At the r²SCAN, for the best-conducting or the mean polarisation level, CaYTe2 (space group P4/mmm) shows an energy of the first plasmon for the polarisation of highest conductivity or averaged over polarisations of 1.69 eV.
According to r²SCAN, for the best-conducting or the mean polarisation, Pr2NiSn4 (space group Pnma) (remark: above a zero of ε1 at 1.09 eV that is too damped to count) has an energy of the first plasmon for the polarisation of highest conductivity or averaged over polarisations of 13.69 eV.
At the r²SCAN, for the best-conducting or the mean polarisation level, ZnLaBa2Te2 (space group P-3m1) (wavelength: 633, thickness: 10) (remark: above a zero of ε1 at 1.86 eV that is too damped to count) shows an energy of the first plasmon for the polarisation of highest conductivity or averaged over polarisations of 10.50 eV.
At the r²SCAN, for the best-conducting or the mean polarisation level, Bi8Ba7O24 (space group I-4) (remark: above a zero of ε1 at 0.55 eV that is too damped to count) shows an energy of the first plasmon for the polarisation of highest conductivity or averaged over polarisations of 1.72 eV.
At the r²SCAN, for the best-conducting or the mean polarisation level, Ga2Pt2Ca3 (space group Pbcm) (remark: above a zero of ε1 at 3.75 eV that is too damped to count) shows an energy of the first plasmon for the polarisation of highest conductivity or averaged over polarisations of 12.12 eV.
According to r²SCAN, for the best-conducting or the mean polarisation, Ca11Bi2O11 (space group I4/mmm) has an energy of the first plasmon for the polarisation of highest conductivity or averaged over polarisations of 2.57 eV.
At the r²SCAN, for the best-conducting or the mean polarisation level, Ti3Ta3N7 (space group R3) (remark: above a zero of ε1 at 0.30 eV that is too damped to count) shows an energy of the first plasmon for the polarisation of highest conductivity or averaged over polarisations of 15.51 eV.
At the r²SCAN+rVV10, for the best-conducting or the mean polarisation level, K2In2BiAs (space group P4/nmm) (remark: above a zero of ε1 at 1.20 eV that is too damped to count) shows an energy of the first plasmon for the polarisation of highest conductivity or averaged over polarisations of 10.50 eV.
At the r²SCAN+rVV10, for the best-conducting or the mean polarisation level, Ba3Y2Ge2Se4 (space group R-3m) (remark: above a zero of ε1 at 1.92 eV that is too damped to count) shows an energy of the first plasmon for the polarisation of highest conductivity or averaged over polarisations of 11.74 eV.
At the r²SCAN, for the best-conducting or the mean polarisation level, VTa3Sr4O12 (space group P4/mnc) (wavelength: 555, thickness: 200) shows an energy of the first plasmon for the polarisation of highest conductivity or averaged over polarisations of 0.71 eV.
According to r²SCAN, for the best-conducting or the mean polarisation, Ga4In2Li (space group Fmmm) has an energy of the first plasmon for the polarisation of highest conductivity or averaged over polarisations of 12.61 eV.
At the r²SCAN, for the best-conducting or the mean polarisation level, Bi4TlNa (space group Pmmm) shows an energy of the first plasmon for the polarisation of highest conductivity or averaged over polarisations of 11.88 eV.
At the r²SCAN, for the best-conducting or the mean polarisation level, SrBa2C6F5 (space group P3m1) shows an energy of the first plasmon for the polarisation of highest conductivity or averaged over polarisations of 2.15 eV.
According to r²SCAN, for the best-conducting or the mean polarisation, TaAs (space group P-6m2) (remark: above a zero of ε1 at 0.34 eV that is too damped to count) has an energy of the first plasmon for the polarisation of highest conductivity or averaged over polarisations of 21.17 eV.
According to r²SCAN, for the best-conducting or the mean polarisation, Ba3RbO2 (space group Cmcm) has an energy of the first plasmon for the polarisation of highest conductivity or averaged over polarisations of 2.05 eV.
According to r²SCAN+rVV10, for the best-conducting or the mean polarisation, MgBiEr3Se3 (space group Pm-3m) (remark: above a zero of ε1 at 1.86 eV that is too damped to count) has an energy of the first plasmon for the polarisation of highest conductivity or averaged over polarisations of 15.84 eV.